compound & symmetry & system & functional & remark & result \\
\hline
interstitially incorporated Y in amorphous Ru50Ta50 & - & relaxation started from the biggest holes in the network, averaged over sites & DFT-r2SCAN & a learned potential made the glass & Bader charge of Y at the transition state of the easiest hop 1.41 e; Y Bader volume in the transition state for the lowest-barrier migration hop 14.1 Å^3; μ(Y) at the saddle point, lowest-barrier hop 0.0 Bohr magnetons; nearest-neighbour distance of Y at the saddle point of the lowest-barrier hop 2.65 angstrom \\
single yttrium atom on free-standing graphene with a divacancy whose 4 rim atoms alternate N, O, N, ... & - & where the atom settles on the sheet & r²SCAN+rVV10 & - & Y Bader charge 2.09 e; Hirshfeld spin moment of Y 0.00 Bohr magnetons; total magnetization 0 Bohr magnetons; distance of closest approach between Y and O atoms 2.12 angstrom; distance of closest approach between Y and N atoms 2.24 angstrom; distance of closest approach between Y and C atoms 2.30 angstrom \\
GaP & F-43m & Y on Ga's site at the intrinsic stacking fault on (111), charge 0 & r²SCAN (VASP) & - & QTAIM charge of Y in the site adjacent to the fault plane 1.8 e; minimum Y–P separation for the site nearest the fault plane 2.639 angstrom; off-center displacement of Y at the site closest to the fault plane 0.12 angstrom; Bader charge of Y far from the fault 1.8 e; shortest Y–P bond length far from the fault 2.635 angstrom; distance of the Y atom from its ideal site in the bulk-like region far from the fault 0.02 angstrom \\
interstitially incorporated Y in amorphous SiO2 & - & charge 0 e, most stable site in each amorphous cell, cell-averaged & DFT-r2SCAN & a learned potential made the glass & Y Bader charge 2.23 e; total magnetization 1 Bohr magnetons \\
single Y atom on freestanding monolayer h-BN with a divacancy & - & where the atom settles on the sheet & r²SCAN+rVV10 & - & Y Bader charge 1.62 e; Hirshfeld spin moment of Y 0.52 Bohr magnetons; total magnetization 1 Bohr magnetons; distance of closest approach between Y and N atoms 2.10 angstrom; distance of closest approach between Y and B atoms 2.77 angstrom \\
cubic Y2O3 & - & F(O)-H(i) associate, charge 0, atom: Y with 1 H at 2.18 Å, 5 O at 2.22 to 2.36 Å and 1 F at 2.55 Å, 2.2 Å from the defect & DFT-r2SCAN & - & Y Bader charge q (ground state) 2.18 e; change in Y Bader charge relative to the perfect crystal -0.02 e \\
AlP & F-43m, #216 & substitutional Y on the Al site at the (111) intrinsic stacking fault, charge state 0 & r²SCAN (VASP) & - & QTAIM charge of Y in the site adjacent to the fault plane 1.8 e; minimum Y–P separation for the site nearest the fault plane 2.647 angstrom; off-center displacement of Y at the site closest to the fault plane 0.14 angstrom; Bader charge of Y far from the fault 1.8 e; shortest Y–P bond length far from the fault 2.644 angstrom; distance of the Y atom from its ideal site in the bulk-like region far from the fault 0.02 angstrom \\
interstitially incorporated Y in amorphous Ti42C17N41 & - & relaxation started from the biggest holes in the network, averaged over sites & DFT-r2SCAN & a learned potential made the glass & atoms-in-molecules (AIM) charge on Y in its relaxed site 1.97 e; Bader volume of Y at its equilibrium site 13.8 Å^3; m_Y at the local minimum 0.0 Bohr magnetons; nearest-neighbor distance of Y in the relaxed structure 2.25 angstrom \\
InAs & F-43m, #216 & substitutional Y on the In sublattice at an anti-phase boundary on (110), after in-plane rigid-body translation from the ideal configuration, in the 0 charge state & DFT-r2SCAN & - & QTAIM charge of Y in the site adjacent to the fault plane 1.75 e; distance between yttrium and its closest atom, for Y on the site nearest the fault plane 2.739 angstrom; Bader charge of Y far from the fault 1.82 e; Y nearest-neighbour distance far from the fault plane 2.765 angstrom; relaxation volume Ω_rel in the bulk-like region distant from the fault 10.6 Å^3 \\
one Y atom on a substrate-free GaS single layer with an isolated S vacancy in the uppermost S plane & - & adatom binding site reached from the lower side & r²SCAN+rVV10 & - & Y Bader charge 1.76 e; Hirshfeld spin moment of Y 0.02 Bohr magnetons; total magnetization 1 Bohr magnetons; distance of closest approach between Y and S atoms 2.56 angstrom; distance of closest approach between Y and Ga atoms 2.71 angstrom \\
Ru & Fm-3m, #225 & Y replacing Ru at the coherent twin interface with (111) twin plane & DFT-r2SCAN & - & QTAIM charge of Y in the site adjacent to the fault plane 1.48 e; distance between yttrium and its closest atom, for Y on the site nearest the fault plane 2.748 angstrom; Bader charge of Y far from the fault 1.52 e; Y nearest-neighbour distance far from the fault plane 2.801 angstrom; relaxation volume Ω_rel in the bulk-like region distant from the fault 11.6 Å^3 \\
ordered Hf0.5Zr0.5O2 & Pc, #7 & Y(Hf)-V(O) associate, polar orthorhombic phase, Hf and Zr in alternate (001) planes, charge +1, on the O site with 2 Hf at 2.04 to 2.13 Å and 1 Zr at 2.17 Å, atom: Y with 7 O at 2.18 to 2.89 Å, part of the defect & DFT-r2SCAN & - & Y Bader charge q (ground state) 2.21 e \\
interstitially incorporated Y in amorphous TaN & - & relaxation started from the biggest holes in the network, averaged over sites & DFT-r2SCAN & a learned potential made the glass & Bader charge of Y at the transition state of the easiest hop 1.75 e; Y Bader volume in the transition state for the lowest-barrier migration hop 13.7 Å^3; μ(Y) at the saddle point, lowest-barrier hop 0.0 Bohr magnetons; nearest-neighbour distance of Y at the saddle point of the lowest-barrier hop 2.20 angstrom \\
InN & P6_3mc, #186 & Y_In at the (10-10) IDB* inversion domain boundary, charge state 0 & DFT-r2SCAN & - & QTAIM charge of Y in the site adjacent to the fault plane 2.02 e; distance between yttrium and its closest atom, for Y on the site nearest the fault plane 2.227 angstrom; Bader charge of Y far from the fault 2.02 e; Y nearest-neighbour distance far from the fault plane 2.233 angstrom; relaxation volume Ω_rel in the bulk-like region distant from the fault 4.9 Å^3 \\
Y_Ti substitutional defect in amorphous TiN & - & mean value over the sites sampled & DFT-r2SCAN & a learned potential made the glass & Y Bader charge 1.84 e; Bader atomic volume of Y 12.9 Å^3; local moment on the Y atom 0.0 Bohr magnetons; first-neighbour distance of the Y atom 2.22 angstrom \\
interstitially incorporated Y in amorphous Si4O5N2 & - & total charge 0, sample mean over the set of cells & DFT-r2SCAN & a learned potential made the glass & Bader charge of Y at the start of migration 1.66 e; total magnetisation at the starting point of the migration path 1 Bohr magnetons; first-neighbor distance of Y at the starting point of the migration path 2.17 angstrom; strain energy of the amorphous host at the initial state of the hop 7.70 eV \\